Computed values

Formula & Space group & System & Functional & Remark & Result \\
\hline
TaCu & P-6m2 & - & LDA & - & enthalpy of formation 0.26 eV atom⁻¹ \\
MgHgS2 & R3m & - & PBEsol & - & elastic tensor component C$_{13}$ 41.02 GPa; elastic tensor component C$_{33}$ 87.10 GPa; elastic tensor component C$_{44}$ 14.21 GPa; VRH Poisson's ratio 0.371; polycrystalline longitudinal elastic wave velocity v$_{l}$ 4.013 km s⁻¹; shear sound speed (polycrystalline) 1.816 km s⁻¹ \\
CrSBr & #59 & ferromagnetic (110) sheets with alternating magnetization & r2SCAN & doubtful: it includes the strain energy of another functional's geometry & energy relative to the FM-initialized state 76.03 meV per Cr atom \\
GeSSe & #156 & lattice fixed to that of SnSSe & PBE+D3(BJ) & - & B$_{0}$ 11 GPa \\